Simulation summary

At the HISS level, an indium-for-aluminum substitution (15-fold site) in Nb3CrAl2C2 in P3m1, trigonal (1-in-8 replacement) shows a density of states within about 0.4 eV of the Fermi energy of 0.276 states/eV per atom. According to rev-vdW-DF2, the neutral tantalum vacancy (next to 3 C and 3 N) in TaNbCN in P3m1, trigonal (simulation box of 48 atoms) has a density of states within about 0.4 eV of the Fermi energy of 0.363 states/eV per atom. At the PBEsol level, a zirconium-for-hafnium substitution in Co2HfSi2 in I4/mmm, tetragonal (1-in-5 replacement) shows a density of states within about 0.4 eV of the Fermi energy of 0.553 states/eV per atom. At the HSE06 level, Pd substituting for Ru in NbRuNiAl in F-43m (1 in 8) shows a density of states within about 0.4 eV of the Fermi energy of 0.639 states/eV per atom. At the HSE06 level, neutral interstitial carbon in MgSc2Ge2 in P4/mbm, tetragonal (simulation box of 30 atoms) shows a density of states within about 0.4 eV of the Fermi energy of 0.265 states/eV per atom. According to HSE06, a neutral titanium-on-niobium antisite in TiNbMo6 in Amm2, orthorhombic (simulation box of 32 atoms) has a density of states within about 0.4 eV of the Fermi energy of 0.579 states/eV per atom. At the r2SCAN+rVV10 level, blue gold (AuIn2) shows a density of states within about 0.4 eV of the Fermi energy of 0.297 states/eV per atom. At the PBEsol level, TaRh3 in R-3m, rhombohedral shows a density of states within about 0.4 eV of the Fermi energy of 0.647 states/eV per atom. According to LDA, Ti5Hf2C2N5 in P-1, triclinic has a density of states within about 0.4 eV of the Fermi energy of 0.325 states/eV per atom. At the HSE12 level, Sr2MgAu4In3 in C222 shows a density of states within about 0.4 eV of the Fermi energy of 0.407 states/eV per atom. According to r2SCAN+D3(BJ)+SOC, Hf3Zr3P2As2 in Cm, monoclinic has a density of states within about 0.4 eV of the Fermi energy of 0.504 states/eV per atom. According to PBEsol, Ir4Pt5 in I4/mmm, tetragonal has a density of states within about 0.4 eV of the Fermi energy of 1.377 states/eV per atom. At the optB88-vdW level, Hf4IrAu in P4/mmm, tetragonal shows a density of states within about 0.4 eV of the Fermi energy of 0.585 states/eV per atom. At the r2SCAN+D3(BJ) level, neutral interstitial oxygen in Sc2S in P4/nmm, tetragonal (simulation box of 24 atoms) shows a density of states within about 0.4 eV of the Fermi energy of 0.712 states/eV per atom. At the MN15-L level, a neutral Al-on-Zn antisite (next to 3 Al and 6 Mg) in MgZnAl in P31m (27-atom cell) shows a density of states within about 0.4 eV of the Fermi energy of 0.317 states/eV per atom. According to PBEsol, the neutral silver vacancy (site 4 of 4) in AgAl in I4mm, tetragonal (simulation box of 24 atoms) has a density of states within about 0.4 eV of the Fermi energy of 0.367 states/eV per atom. According to optB88-vdW, an arsenic-for-sulfur substitution (site 4 of 4) in Ta2NbWS8 in Pmm2, orthorhombic (1-in-32 replacement) has a density of states within about 0.4 eV of the Fermi energy of 0.566 states/eV per atom. At the r2SCAN level, the neutral carbon vacancy (site 2 of 4) in W3MoC2 in P2/m, monoclinic (simulation box of 36 atoms) shows a density of states within about 0.4 eV of the Fermi energy of 0.479 states/eV per atom. According to SCAN+rVV10, ZrMoTiSe3Te3 in Cm, monoclinic has a density of states within about 0.4 eV of the Fermi energy of 0.570 states/eV per atom. According to WC, an aluminum-for-germanium substitution in Sr2Cu3Ga4Ge in P-4m2, tetragonal (1-in-4 replacement) has a density of states within about 0.4 eV of the Fermi energy of 0.392 states/eV per atom. According to r2SCAN, Mn2FeNi in I-4m2 has a density of states within about 0.4 eV of the Fermi energy of 0.864 states/eV per atom and a DOS spin polarization near EF of -59.06 %. According to r2SCAN+SOC, a lithium-for-magnesium substitution in Mg2Pd3Sn3 in P6_3/mcm, hexagonal (1-in-8 replacement) has a density of states within about 0.4 eV of the Fermi energy of 0.328 states/eV per atom. According to optPBE-vdW, anti-ThCr2Si2-type La2BiO2 has a density of states within about 0.4 eV of the Fermi energy of 0.184 states/eV per atom. At the HSE06 level, Y4InS3 in I4/mmm, tetragonal shows a density of states within about 0.4 eV of the Fermi energy of 0.231 states/eV per atom, a Hill shear modulus of 49.17 GPa, a Hill-averaged Young's modulus of 122.1 GPa, an elastic tensor component C11 of 186.9 GPa, an elastic tensor component C12 of 24.22 GPa and an elastic tensor component C13 of 22.72 GPa.